Computed values

formula; system; theory; remark; result
amorphous phase of In-Ga-Zn-O with 2:2:1 cation stoichiometry; O atom (bonded to 5 In at 2.18 to 2.44 Å), quenched structure 2, no defects; r²SCAN; "such values missed their lab check; a learned potential made the glass"; "C_Q(¹⁷O) 2.24 MHz; electric-field-gradient (EFG) asymmetry η 0.47"
amorphous InGaZnO4 of low density (5.24 g/cm³); O atom (bonded to 2 Ga and 1 Zn at 1.81 to 2.25 Å), defect-free, quenched sample 2; r²SCAN with semicore states; "such values missed their lab check; a learned potential made the glass"; C_Q(¹⁷O) 5.57 MHz
amorphous In-Ga-Zn oxide (In:Ga:Zn = 1:1:2); "O atom (bonded to 2 In and 1 Zn; 3.66 Å from the defect) at interstitial H (charge -1; as a hydroxyl; nearest metals Ga at 2.5 Å, In at 2.7 Å, Ga at 2.8 Å, In at 3.0 Å and Zn at 3.1 Å)"; LAK on r²SCAN geometries; "such values missed their lab check; a learned potential made the glass; the structure isn't a minimum in HSE06; metals trap two of the electrons, and in HSE06 such forms are almost never as stable as charge +1; includes a lasting rearrangement of the glass"; C_Q(¹⁷O) 3.99 MHz
amorphous form of Ga₂O₃; "O atom (bonded to 3 Ga; 3.88 Å from the defect) at interstitial H (charge -1; as H on metal; nearest metals Ga at 1.6 Å, Ga at 2.5 Å, Ga at 2.6 Å, Ga at 2.8 Å and Ga at 3.7 Å)"; r²SCAN; "such values missed their lab check; a learned potential made the glass; usually not the lowest form at this charge; includes a lasting rearrangement of the glass"; "C_Q(¹⁷O) 6.21 MHz; electric-field-gradient (EFG) asymmetry η 0.55"
amorphous In-Zn oxide (In:Zn = 1:5); "O atom (bonded to 4 Zn; 3.39 Å from the defect) at an O vacancy (charge +2; the missing O was bonded to 4 Zn; nearest metals Zn at 1.7 Å, Zn at 2.1 Å, Zn at 2.9 Å, Zn at 2.9 Å and Zn at 3.0 Å)"; HSE06 on r²SCAN geometries; "such values missed their lab check; a learned potential made the glass"; C_Q(¹⁷O) -1.92 MHz
amorphous phase of In-Ga-Zn-O with 3:1:2 cation stoichiometry; "O atom (bonded to 1 In, 1 Ga and 2 Zn; 2.61 Å from the defect) at interstitial H (charge -1; as a hydroxyl; nearest metals Zn at 2.5 Å, Ga at 2.6 Å, Zn at 2.6 Å, Zn at 2.6 Å and In at 2.7 Å)"; r²SCAN; "such values missed their lab check; a learned potential made the glass; it may ionize in a larger cell; metals trap two of the electrons, and in HSE06 such forms are almost never as stable as charge +1; includes a lasting rearrangement of the glass"; "C_Q(¹⁷O) 2.71 MHz; electric-field-gradient (EFG) asymmetry η 0.27"
amorphous phase of In-Ga-Zn-O with 2:1:1 cation stoichiometry; "O atom (neighbours Ga at 1.89 Å (which has 4 O), In at 2.14 Å (5 O), In at 2.15 Å (5 O); 2.33 Å from the defect) at an O vacancy holding one H (charge -1; as H on metal; the missing O was bonded to 1 In, 1 Ga and 1 Zn; nearest metals In at 2.2 Å, In at 2.6 Å, Ga at 3.3 Å, Zn at 3.6 Å and Ga at 3.8 Å)"; LAK on r²SCAN geometries; "such values missed their lab check; a learned potential made the glass; it may ionize in a larger cell; metals trap two of the electrons, and in HSE06 such forms are almost never as stable as charge +1; includes a lasting rearrangement of the glass"; "C_Q(¹⁷O) 5.60 MHz; electric-field-gradient (EFG) asymmetry η 0.49"
amorphous phase of In-Ga-Zn-O with 5:1:3 cation stoichiometry; "O atom (bonded to 3 In; 2.69 Å from the defect) at an O vacancy (charge 0; the missing O was bonded to 4 In; nearest metals In at 1.8 Å, In at 2.2 Å, In at 2.3 Å, In at 2.5 Å and In at 3.7 Å)"; r²SCAN; "such values missed their lab check; a learned potential made the glass"; "C_Q(¹⁷O) 5.31 MHz; electric-field-gradient (EFG) asymmetry η 0.43"
amorphous form of In₂O₃; "O atom (bonded to 4 In; 3.09 Å from the defect) at interstitial H (charge -1; as H on metal; nearest metals In at 1.9 Å, In at 2.0 Å, In at 2.8 Å, In at 2.8 Å and In at 3.3 Å)"; HSE06 on r²SCAN geometries; "such values missed their lab check; a learned potential made the glass; usually not the lowest form at this charge"; C_Q(¹⁷O) 1.25 MHz
amorphous phase of In-Ga-Zn-O with 3:2:1 cation stoichiometry; O atom (bonded to 3 In and 1 Ga at 1.88 to 2.35 Å), quenched structure 1, no defects; HSE06 on r²SCAN geometries; "such values missed their lab check; a learned potential made the glass"; C_Q(¹⁷O) 1.75 MHz
amorphous Ga-Zn oxide (Ga:Zn = 1:2); "O atom (bonded to 1 Ga and 2 Zn; to 1 Ga and 3 Zn without the defect; 3.48 Å from the defect) at interstitial H (charge -1; as a hydroxyl; nearest metals Ga at 2.3 Å, Zn at 2.3 Å, Zn at 2.4 Å, Zn at 2.6 Å and Zn at 2.7 Å)"; HSE06 on r²SCAN geometries; "such values missed their lab check; a learned potential made the glass; metals trap two of the electrons, and in HSE06 such forms are almost never as stable as charge +1; includes a lasting rearrangement of the glass"; C_Q(¹⁷O) 5.04 MHz
amorphous Ga-Zn-O with Ga:Zn = 5:1; "O atom (bonded to 2 Ga and 1 Zn; 3.12 Å from the defect) at an O vacancy (charge +2; the missing O was bonded to 3 Ga and 1 Zn; nearest metals Ga at 1.9 Å, Zn at 2.4 Å, Ga at 2.4 Å, Ga at 2.5 Å and Ga at 3.2 Å)"; HSE06 on r²SCAN geometries; "such values missed their lab check; a learned potential made the glass"; C_Q(¹⁷O) 5.63 MHz